DFT results

Compound & Space group & System & lab value & Theory & Remark & Result \\
\hline
Nb$_2$ScLaO$_8$ & I$\bar{4}$, #82 & - & - & r2SCANh & - & theoretical maximum gap around the Fermi energy 4.749 eV; theoretical energy of the lowest unoccupied state relative to the highest occupied state 4.749 eV \\
WGeSi & I4mm & Sb substituting for Si, 1 in 9 & - & DFT (PBEsol) & - & density of states within about 0.4 eV of the Fermi energy 0.230 states/eV per atom \\
NbTaC$_2$ & R$\bar{3}$m, #166 & neutral N interstitial, calculated in a cell of 28 atoms & - & DFT (PBEsol) & - & maximum host-atom displacement 0.210 angstrom \\
SiO$_2$ & Pna2$_1$, #33 & (010) surface, 10.6 Å slab & SiO2 (amorphous): ionisation energy = 9.4 eV & DFT (PBE) & - & ionisation energy 8.01 eV \\
LaCu2Si2 & I4/mmm & As substituting for Si, 1 in 10 & - & SevenNet-0 (machine-learned potential) & - & substitution energy -0.36 eV \\
MgNaAs & P4/nmm, #129 & neutral Mg monovacancy, 48-site supercell, all Δμ = 0 relative to the elemental phases & - & AM05 & doubtful: it includes the strain energy of another functional's geometry & defect formation enthalpy ΔH$_f$ 3.04 eV \\
L12 NiFe$_3$ & Pm$\bar{3}$m, #221 & (111) surface, 8.3 Å slab & - & DFT (PBEsol) & - & density of states within about 0.2 eV of the Fermi energy 1.214 states/eV per atom; spin polarisation near the Fermi level -67.47 %; largest single-site spin moment (m$_{max}$) 2.767 μ_B \\
Sn$_2$Cd$_3$Ag$_3$ & Pmm2, #25 & - & - & PBE+D3 & - & density of states within about 0.4 eV of the Fermi energy 0.320 states/eV per atom \\
GaInAs$_2$ & P3m1, #156 & (11$\bar{2}$0) surface, 8.4 Å slab & - & r2SCAN meta-GGA & - & ionisation energy 5.36 eV \\
NbSnS3Se & P3m1 & - & - & PBE+D3(BJ) & - & bulk modulus K 42 GPa \\
Al$_2$GaAs$_3$ & I$\bar{4}$m2, #119 & (100) surface, 10.0 Å slab & - & r2SCAN meta-GGA & - & ionisation energy 5.47 eV \\
CdI2-type FeI$_2$ & - & neutral Fe monovacancy, calculated in a cell of 24 atoms & - & rev-vdW-DF2 & - & mean radial shift ⟨Δr⟩ of the defect's first neighbours (negative if inward) 0.007 angstrom; maximum host-atom displacement 0.058 angstrom \\